Computed values

According to r²SCAN+rVV10 with HSE06 band edges, a Fm-3m Pt (110)/Pnma CaTiO$_3$ (010) Schottky contact, coincidence cell 4 (remark: this method failed a lab check: a barrier's change between two metals on one substrate) has an electron Schottky barrier of 0.867 eV and a hole Schottky barrier of 3.06 eV. At the r²SCAN+rVV10 with HSE06 band edges level, an I4/mmm In (110)/I4/mmm La$_2$O$_2$Te (103) Schottky contact (remark: this method failed a lab check: a barrier's change between two metals on one substrate) shows an electron Schottky barrier of 1.57 eV and a hole Schottky barrier of 1.04 eV. At the r²SCAN level, AlSbO4 in I41md shows a K$_0$ of 222 GPa. At the r²SCAN level, CuV₅B₆ in #38 shows a K$_0$ of 268 GPa. According to r²SCAN+rVV10 with HSE06 band edges, the P2/c YTaO$_4$ (001)/R-3c Ga$_2$O$_3$ (01-12) heterojunction has a valence band offset E$_v$(YTaO$_4$) − E$_v$(Ga$_2$O$_3$) of -0.506 eV and a conduction band offset E$_c$(YTaO$_4$) − E$_c$(Ga$_2$O$_3$) of 0.492 eV. According to r²SCAN, Pt on amorphous ZrO2 (remark: a learned potential made the glass) has a work function Φ of the detached electrode of 5.36 eV and an unrelaxed work of adhesion of 1.41 J m⁻². At the r²SCAN+rVV10 level, I4/mmm In (101) deposited on Pnma CaSnO$_3$ (010) shows a shortest interfacial contact distance of 2.19 Å and a dipole-induced potential shift at the interface of -0.374 eV. According to r²SCAN+rVV10, the scheelite-type CaWO$_4$ (112)–Ir (001) interface has a metal–substrate distance of 1.39 Å. According to r²SCAN+rVV10, Fm-3m TiC (100) deposited on Fd-3m Ge (100) (remark: this method failed a lab check: work of separation) has a W$_{sep}$ of 1.34 J m⁻². According to HSE, Na$_4$AlSi$_7$ON$_{11}$ in P3$_1$, no. 144 has a calculated electronic band gap of 5.37 eV. At the HSE06 with r²SCAN's spin-orbit shift level, monolayer PtSTe stacked on monolayer WSe$_2$ shows a calculated bandgap of WSe$_2$ of 1.72 eV and a calculated bandgap of PtSTe of 1.23 eV. At the HSE06 + SOC level, the In$_{0.3125}$Ga$_{0.6875}$As$_{0.125}$Sb$_{0.875}$/In$_{0.125}$Al$_{0.875}$As$_{0.4375}$Sb$_{0.5625}$ heterojunction on GaSb(001) shows a conduction band offset E$_c$(In$_{0.125}$Al$_{0.875}$As$_{0.4375}$Sb$_{0.5625}$) − E$_c$(In$_{0.3125}$Ga$_{0.6875}$As$_{0.125}$Sb$_{0.875}$) of 0.502 eV, a valence band offset E$_v$(In$_{0.3125}$Ga$_{0.6875}$As$_{0.125}$Sb$_{0.875}$) − E$_v$(In$_{0.125}$Al$_{0.875}$As$_{0.4375}$Sb$_{0.5625}$) of 0.526 eV, a calculated bandgap of In$_{0.3125}$Ga$_{0.6875}$As$_{0.125}$Sb$_{0.875}$ of 0.333 eV and a calculated bandgap of In$_{0.125}$Al$_{0.875}$As$_{0.4375}$Sb$_{0.5625}$ of 1.36 eV. According to r²SCAN+rVV10 with HSE06 band edges, monolayer In2Se3-tet stacked on monolayer WSe$_2$ (remark: this method failed a lab check: barrier for holes) has a valence band offset E$_v$(WSe$_2$) − E$_v$(In$_2$Se$_3$-tet) of 0.236 eV. At the r²SCAN level, Zn$_4$BeSi$_2$O$_8$(O$_2$) in P2$_1$, no. 4 shows a heat of formation of -2.08 eV per atom. According to r²SCAN+rVV10 with HSE06 band edges, a Pmmn Ag$_3$Sn (001)/R-3m CuAlO$_2$ (01-12) Schottky contact (remark: this method failed a lab check: a barrier's change between two metals on one substrate) has an electron Schottky barrier of 1.62 eV and a hole Schottky barrier of 1.88 eV. According to HSE, ZnMnO2 in P3m1 has a calculated electronic band gap of 1.70 eV.